When Nb$_2$AuC [R$\bar{3}$m] ((10$\bar{1}$0) in-plane biaxial strain of +0.5%) is calculated with r2SCAN, the min. optical phonon freq. at Γ (imag. as negative) is 73.05 cm-1.
When In$_2$AlNSb$_2$ [P3m1] (at 2 gigapascals) is calculated with PBEsol (remark: doubtful: the result may have an error that comes from the set-up or the analysis), the ab-plane electron-phonon resistivity at room temperature is 106.5 uOhm cm, the phonon contribution to the c-axis resistivity at room temperature is 186.4 uOhm cm, the λ$_e$-ph is 0.581 and the 300 K electron mean free path is 4.259 nm.
We ran EAM (force field) on Ag3Al5 [P-6m2] and found that its C$_{44}$ is 18.71 GPa, its Poisson's ratio from the Hill-averaged bulk and shear moduli is 0.368, its speed of sound (longitudinal, polycrystalline) is 4.983 km s⁻¹, its polycrystalline transverse sound velocity is 2.274 km s⁻¹ and its Debye temperature from elastic wave velocities is 297.5 K.
We ran r2SCAN on KLuSe$_2$ [P$\bar{3}$m1] ((10$\bar{1}$0) in-plane biaxial strain of +1%) and found that its average volume per atom is 29 Å^3/atom.
We ran LDA on CaPdO$_3$ [Cmcm] and found that its average volume per atom is 11 Å^3/atom.
When Ba$_2$AlNbO$_6$ [Fm$\bar{3}$m] (uniaxial strain ∥ [111]: +2%) is calculated with r2SCAN, the cell length a is 8.010 Å, the ρ is 6.342 g/cm^3, the average distance from each atom to its closest neighbor is 2.154 Å, the minimum distance from Al to its nearest neighbors is 1.986 Å, the distance from aluminum to the furthest atom in its first coordination sphere is 1.986 Å and the average strain perpendicular to the loading direction is -0.364 %.
We ran HSE06 on lithium niobite (LiNbO$_2$) (uniaxial strain ∥ [11$\bar{2}$0]: +1%) and found that its computed minimum direct band gap is 2.282 eV.
We ran r2SCAN0 on Ga$_2$S$_2$Te [I4$_1$md] and found that its computed minimum direct band gap is 4.142 eV.
We ran rVV10 on TeSe$_3$O$_8$ [Ama2] and found that its average volume per atom is 16 Å^3/atom.
When SrPdNi [Imma] is calculated with LDA, the computed E$_g$ is 0.0 eV.
When cubic Ca$_2$Sn [Fm$\bar{3}$m] is calculated with DD-RSH-CAM, the computed E$_g$ is 1.0 eV. When Ca2Sn (Pnma) is measured, the band gap is 0.9 eV (298 K, from conductivity slope or optical absorption edge, not stated which).
When CdZn$_3$Se$_4$ [P$\bar{4}$3m] is calculated with LDA, the average volume per atom is 23 Å^3/atom.
When InGa$_3$P$_2$As$_2$ [P3m1] (at 4 gigapascals) is calculated with HSE06, the average volume per atom is 22 Å^3/atom.
We ran r2SCAN on Cs$_2$Na$_2$Mg$_4$As$_3$P [I4mm] (at 2 gigapascals) and found that its computed E$_g$ is 1.4 eV.
We ran MN12-SX on CdZn2Se2Te [P3m1] and found that its computed minimum direct band gap is 0.708 eV.
When zinc-blende BeO is calculated with AFQMC, the bulk elastic modulus is 226 GPa. As measured, BeO (P63mc) has a bulk modulus of 228 GPa.
When K$_2$Li$_2$TiSe$_4$ [C222] ([100]–[001] shear strain: +0.75%) is calculated with r2SCAN, the average distance from each atom to its closest neighbor is 2.669 Å, the minimum distance from K to its nearest neighbors is 3.496 Å and the distance from potassium to the furthest atom in its first coordination sphere is 3.974 Å.
We ran PET-MAD-S 1.6+D3(BJ) (machine-learned potential) on KLi2VSe4 [I-42m] and found that its heat of formation is -1.1 eV/atom.
When Ca$_2$LaNbO$_6$ [R$\bar{3}$] is calculated with r2SCAN, the hole effective mass (harmonic mean over directions) is 2.925 m₀.
We ran OFR2 on cubic double perovskite Sr$_2$AlNbO$_6$ and found that its average volume per atom is 12 Å^3/atom.
We ran HSE06 on In4AlPAs4 [Imm2] (at 3 GPa) and found that its computed minimum direct band gap is 1.210 eV.
When TiCu3S4 [P-43m] is calculated with LDA, the average volume per atom is 19 Å^3/atom.
We ran LDA on Sn$_5$Ge$_4$Si [Imm2] ([001]–[100] shear strain: +0.75%) and found that its mean density of states in a window of roughly ±0.2 eV centred on E$_F$ is 0.073 states/eV per atom, its E$_{strain}$ is 0.183 meV/atom and its tangential stress is 0.281 GPa.
When GeSSe [Cc] is calculated with r2SCAN, the average volume per atom is 26 Å^3/atom.
We ran r2SCAN+D3(BJ) on Cs$_2$CaI$_3$Cl [Immm] and found that its max. Γ phonon freq. (computed cell) is 272.6 cm-1 and its ΔH$_{mix}$ relative to Cs$_2$CaI$_4$ (I4/mmm) and Cs$_2$CaCl$_4$ (I4/mmm) is -20.05 meV/atom.
We ran HSE12 on PbSiO4 [I-4] and found that its computed E$_g$ is 4.1 eV.
When Cd2ZnSeSTe [C2] is calculated with B1WC, the computed E$_g$ is 1.3 eV.
We ran PET-OMat-S (machine-learned potential) on K$_2$Li$_2$SeTe [P4mm] and found that its Hill shear modulus is 13.58 GPa, its E$_{VRH}$ is 33.52 GPa, its C$_{11}$ is 43.01 GPa, its C$_{12}$ is 8.45 GPa, its C$_{13}$ is 13.63 GPa and its C$_{33}$ is 32.59 GPa.
When ZrReSe$_3$Te [P3m1] (at 4 gigapascals) is calculated with rVV10 (remark: without LO-TO splitting), the top zone-centre optical mode is 269 cm-1.
We ran SevenNet-0 (machine-learned potential) on TiNb$_5$C$_3$ [R3] (remark: doubtful: the cell is unstable against strain in DFT) and found that its C$_{44}$ is 40.42 GPa, its Poisson's ratio from the Hill-averaged bulk and shear moduli is 0.357, its speed of sound (longitudinal, polycrystalline) is 6.275 km s⁻¹, its polycrystalline transverse sound velocity is 2.961 km s⁻¹ and its Debye temperature from elastic wave velocities is 410.1 K.
When HfAuCu4 [F-43m] (+1% biaxial strain in the (001) plane) is calculated with PBEsol, the computed E$_g$ is 0.0 eV.
We ran PBEsol on Ta$_2$V$_2$WFe [P4mm] and found that its magnetization M is 0.0 Bohr magnetons per atom.